First-principles data

Crystal  Symmetry  Method  Remark  K/G  Longitudinal wave speed c$_L$ [km/s]  Shear wave velocity [km/s]  Average speed of sound [km/s]  T$_{Debye}$ [K]  Minimum lattice thermal conductivity κ$_{min}$ [W/mK]
beta-titanium(IV) hydrogen phosphate  -  r²SCAN+rVV10  -  1.38  5.68  3.45  3.81  503  1.4
hexagonal Sc$_5$P$_3$  P6$_3$/mcm  r2SCAN  metallic, and in good metals electrons carry most of the heat  1.44  7.42  4.45  4.93  560  1.3
hexagonal UOs$_2$  P6$_3$/mmc  r2SCAN  metallic, and in good metals electrons carry most of the heat  7.98  3.72  1.22  1.39  158  0.50
monoclinic La$_4$SiTe$_2$S  P2/m  r²SCAN+rVV10  metallic, and in good metals electrons carry most of the heat  1.80  4.37  2.47  2.75  261  0.53
orthorhombic Ni$_5$AuAl$_6$  Cmmm  r2SCAN  metallic, and in good metals electrons carry most of the heat  2.51  5.99  3.06  3.43  440  1.3
orthorhombic Ba$_2$Au$_5$Zn$_5$  Amm2  r2SCAN  metallic, and in good metals electrons carry most of the heat  3.15  3.10  1.46  1.65  177  0.44
orthorhombic V$_3$SiN  Cmcm  r2SCAN  metallic, and in good metals electrons carry most of the heat  1.98  8.30  4.56  5.09  676  1.9
YCu4Ga6  P-6m2  r2SCAN  metallic, and in good metals electrons carry most of the heat  3.72  4.35  1.93  2.18  261  0.74
tetragonal La$_2$Ni$_3$RuGe$_4$  P$\bar{4}$m2  r2SCAN  metallic, and in good metals electrons carry most of the heat  1.91  5.16  2.87  3.19  367  0.90
monoclinic AgRu(PO$_4$)$_2$  C2/m  r2SCAN  -  1.60  4.64  2.71  3.01  385  1.0
orthorhombic CaCuAsO$_4$  Imma  r2SCAN  -  2.31  5.57  2.92  3.26  416  1.2
tetragonal CaHfTaIr$_2$  I$\bar{4}$m2  r2SCAN  metallic, and in good metals electrons carry most of the heat  3.13  4.15  1.96  2.21  238  0.59